Calculated properties

formula	space group	system	method	remark	result
ordered Hf₀.₅Zr₀.₅O₂	No. 7	W–Ga defect pair (W_Hf–Ga_Hf), ordered alloy	DFT-HSE06	some electrons of Ga_Hf–W_Hf(-4) may be the host's own; a level of Ga_Hf–W_Hf may be missing	net spin moment at charge -4 1 μB
HoNi₂Ge₂(103) surface	No. 139	terminated by Ni over Ge	DFT-r2SCAN	-	work function Φ 4.27 eV